With r²SCAN+rVV10, we obtain for H on As's site in zinc-blende InAs (space group F-43m) a shortest H–In separation, defect charge 0 of 1.80 Å and a displacement of H from the lattice site in charge state 0 of 1.07 Å.